{"compound": "Cs2SCl4Br2", "space_group": "No. 139", "method": "DFT (PBEsol)", "bulk modulus [GPa]": 12}
{"compound": "Y4GaSi3", "space_group": "No. 8", "method": "DFT (PBEsol)", "enthalpy of formation [eV/atom]": -0.88}
{"compound": "Cs2GeF2Cl4", "space_group": "No. 139", "system": "pressure: 1 GPa", "method": "hybrid DFT (HSE06)", "calculated E_g (direct) [eV]": 4.391}
{"compound": "ordered Mo0.5W0.5Pt4", "space_group": "No. 83", "method": "OFR2", "enthalpy of formation [eV/atom]": -0.28}
{"compound": "KAgF6", "space_group": "No. 166", "system": "pressure: 3 GPa", "method": "SCAN+rVV10", "calculated E_g (direct) [eV]": 1.789}
{"compound": "BaPdPbSi2", "space_group": "No. 107", "method": "optB88-vdW", "atomic volume [A^3/atom]": 24.6}
{"compound": "RuN2", "space_group": "Pnnm", "system": "at 3 GPa", "method": "PET-OMAD-S (machine-learned potential)", "lowest zone-center optical phonon frequency (negative if imaginary) [cm-1]": 170.1}
{"compound": "VZn7", "space_group": "Fm-3m", "method": "DFT (PBEsol)", "remark": "without LO-TO splitting", "ω_max(Γ) [cm-1]": 254}
{"compound": "Y2PdAg", "space_group": "P4/mmm", "method": "rev-vdW-DF2", "atomic volume [A^3/atom]": 22.5}
{"compound": "Ca4BiTe2Cl", "space_group": "I4/mmm", "method": "DFT (r2SCAN)", "hole effective mass (harmonic mean over directions) [m0]": 0.561}
{"compound": "TiPt2In", "space_group": "No. 123", "method": "hybrid DFT (HSE06)", "calculated band gap [eV]": 0.00}
{"compound": "Ti2Ag", "space_group": "No. 139", "system": "+2% [100] uniaxial strain, lateral dimensions fixed", "method": "DFT (PBEsol)", "density of states N(E) averaged over approximately E_F ± 0.2 eV [states/eV per atom]": 0.708, "average Fermi velocity [10⁵ m/s]": 3.247, "strain energy E_s [meV atom⁻¹]": 3.624, "tension-positive uniaxial stress [GPa]": 3.710}
{"compound": "V5Cu", "space_group": "No. 65", "method": "PET-OMat-S (machine-learned potential)", "remark": "without LO-TO splitting", "ω_max(Γ) [cm-1]": 277}
{"compound": "TaS", "space_group": "P63/mmc", "method": "TPSS", "calculated band gap [eV]": 0.00}
{"compound": "In4AlP4As", "space_group": "Imm2", "system": "+1.5% biaxial strain in the (010) plane", "method": "DFT (r2SCAN)", "lowest zone-center optical phonon frequency (negative if imaginary) [cm-1]": 53.12}
{"compound": "CaAl2Te4", "space_group": "I422", "method": "DFT (r2SCAN)", "bulk modulus [GPa]": 29}
{"compound": "Al2Ga2Sb3P", "space_group": "No. 35", "method": "DFT (r2SCAN)", "D_calc [g/cm^3]": 4.576, "average distance from each atom to its closest neighbor [Å]": 2.515, "cell parameter a [Å]": 8.455, "b [Å]": 8.466, "c-axis lattice parameter [Å]": 5.978, "mean nearest-neighbour (NN) distance of gallium for a coordination number of 4 [Å]": 2.591}
{"compound": "CdMg4SSe4", "space_group": "No. 119", "method": "hybrid DFT (HSE06)", "CBM effective mass [m0]": 0.21}
{"compound": "CuInTe2 (copper indium telluride)", "space_group": "No. 8", "method": "BEEF-vdW", "density of states N(E) averaged over approximately E_F ± 0.4 eV [states/eV per atom]": 0.185}
{"compound": "Cd2AsCl", "space_group": "I-42d", "method": "DFT (PBEsol)", "remark": "doubtful", "average high-frequency dielectric constant": 7.801, "directionally averaged long-wavelength refractive index": 2.793}
{"compound": "tetragonal scheelite bismuth vanadate", "method": "DFT (LDA)", "enthalpy of formation [eV/atom]": -2.13}
{"compound": "RbLaSSe", "space_group": "No. 160", "method": "r²SCANh", "calculated band gap [eV]": 3.28}
{"compound": "Sn2Ge7Si", "space_group": "P1", "method": "DFT (r2SCAN)", "mean nearest-neighbour (NN) distance of tin for a coordination number of 4 [Å]": 2.635}
{"compound": "Mo2NiRh", "space_group": "Cmmm", "method": "hybrid DFT (HSE06)", "lowest zone-center optical phonon frequency (negative if imaginary) [cm-1]": 86.13}